Σ11 (113)[11̄0] symmetric tilt grain boundary in L1₂ Al₃Sc with Co at the Al site, 1.81 solute atoms per nm²; LDA (remark: the solute's site lies off the boundary plane; the functionals differ on the solute's moment); magnetic moment of the Co solute: 0.00 μB